DFT results

When the initial uptake of bis(cyclopentadienyl)dihydridomolybdenum with no inhibitor on clean Pt(111) vs. amorphous SiO₂ with 4.1 OH/nm² (precursor at 10 Pa) is calculated with transition-state theory on optB88-vdW//r2SCAN+rVV10 (no better than guessing on published processes) (remark: r2SCAN+rVV10 missed its lab check on sticking probabilities; first steps on ideal surfaces, not a film's selectivity; one patch of a glass that a learned potential made; the limits are for a further step that takes 1 s or no time; the slab has a lower form; this approach missed its lab check on selectivity; uptake on Pt(111) may be too high; uptake on SiO2 may be too high), the lower bound on log10 of the ratio of uptake rates, Pt(111) to SiO₂, at 150 °C is 0.0, the lower bound on log10 of the ratio of uptake rates, Pt(111) to SiO₂, at 250 °C is 1.1, the upper limit of log10(R_Pt(111)/R_SiO₂) for uptake at 150 °C is 2.9 and the upper limit of log10(R_Pt(111)/R_SiO₂) for uptake at 250 °C is 3.2.